Computed values

r²SCAN run on (110) SrAu2Ge2 surface [P4/nmm], 8.9 Å thin film finished: surface energy = 0.81 J/m²
GGA-PBEsol run on CrPdP [P-62m], (10-10) surface, 16.4 Å film finished: net moment = 1.03 μB per atom
MACE-MPA-0+D3(BJ) (machine-learned potential) run on (110) CuAsO4 surface [I4_1md], 9.0 Å thin film finished: surface energy = 0.64 J/m²
HSE run on Sr2AuGe3 [Fmmm], neutral Ge vacancy defect (VGe) (site 2 of 2), vs. pure elements, 24 atoms/cell (remark: doubtful: it includes the strain energy of another functional's geometry) finished: defect formation energy = 1.62 eV
N12 run on BaSrMn2O5 [P4/mmm], Ti replacing Mn (TiMn), 1 out of 8 (remark: not the ground state) finished: density of states within about 0.4 eV of the Fermi level = 0.278 states/eV per atom, spin polarisation near the Fermi level = 14.37 %, net spin moment of the cell = 27.48 μB, largest spin moment on one atom = 3.540 μB
AM05 run on Na4LiSbO5 [Cm] (remark: doubtful) finished: hole mass (harmonic mean over directions) = 6.872 m_e
DFT-LDA run on Ga2NAs [R3m], neutral Ga antisite on the As site (GaAs), vs. pure elements, 28 atoms/cell (remark: doubtful: it includes the strain energy of another functional's geometry) finished: defect formation energy = 1.00 eV
r²SCAN run on (10-11) Eu2O2S surface [P-3m1], 5.9 Å thin film finished: surface energy = 1.36 J/m²
HSE run on TaNbO5 [Cc] finished: calculated widest gap near the Fermi level = 4.394 eV, calculated gap between filled and empty levels = 4.394 eV
WC run on Fe3Pt2 [I4/mmm], (001) surface, 9.2 Å film (remark: doubtful: it includes the strain energy of another functional's geometry) finished: surface energy = 2.99 J/m²
SevenNet-l3i5 (machine-learned potential) run on VPd6Cu2 [C2/m] finished: bulk modulus = 160 GPa
MACE-MPA-0 (machine-learned potential) run on orthorhombic Cu2GeSe3 [Imm2], Pt substituting for Ge, 1 in 5 finished: substitution energy = 0.65 eV
PET-OMat-S (machine-learned potential) run on Al3Ga5P4As4 [P-1] finished: shear modulus (Hill average) = 17.93 GPa, Young's modulus (Hill average) = 48.83 GPa, highest zone-centre vibration of the computed cell = 316.1 cm⁻¹, Poisson's ratio (Hill average) = 0.362, longitudinal speed of sound in a polycrystal = 4.138 km/s, transverse speed of sound in a polycrystal = 1.924 km/s
HSE03 run on La6P5S [C2/m], (010) surface, 18.9 Å film finished: density of states within about 0.2 eV of the Fermi level = 0.229 states/eV per atom
r²SCAN run on MgSn3 [I4/mmm], neutral Mg vacancy defect (VMg), cell size N_atoms = 32 finished: mean outward shift of the defect site's first shell of neighbours = -0.037 Å, largest shift of a host atom = 0.058 Å
PBEsol+DMFT run on (010) ScRhGe surface [Pnma], 4.1 Å thin film finished: largest lasting moment of a d shell in the paramagnet = 0.043 μB, largest instantaneous moment of a d shell = 1.180 μB
HSE12 run on SiTe [Cmc2_1], S replacing Te (STe), 8.33% S substitution finished: calculated widest gap near the Fermi level = 1.284 eV, calculated gap between filled and empty levels = 1.284 eV [expt.: undoped SiTe (amorphous): optical gap 1.24 eV (mobility edge to mobility edge transition, pump-probe reflectivity)]
MACE-MPA-0 (machine-learned potential) run on Ge7SSe5Te [Cm], neutral Ge interstitial (Ge_i), vs. pure elements, 42 atoms/cell finished: defect formation energy = 0.91 eV
DFT-LDA run on RbNa2Bi [Fm-3m] finished: volume = 29.8 Å³ per atom
BEEF-vdW run on PbMn2I6 [C2/m], neutral Pb antisite on the I site (PbI) (next to 1 Mn and 2 Pb), vs. pure elements, 36 atoms/cell (remark: doubtful: it includes the strain energy of another functional's geometry) finished: defect formation energy = 2.80 eV
r²SCAN+rVV10+SOC run on (010) MgCdZn3Te5 surface [Cm], 6.6 Å thin film (remark: doubtful: it includes the strain energy of another functional's geometry) finished: surface energy = 0.43 J/m²
r²SCAN run on MnFe2PtNi2 [P4mm], (110) surface, 7.4 Å film (remark: not the ground state) finished: work function = 4.64 eV
r²SCAN+D3(BJ) run on NaCuZrTe3 [Pnma], (100) surface, 14.7 Å film finished: surface energy = 0.35 J/m²
HSEsol+SOC run on In4PAs2Sb [I-4], N replacing As (NAs) (site 2 of 2), 1 out of 8 finished: calculated gap between filled and empty levels = 0.133 eV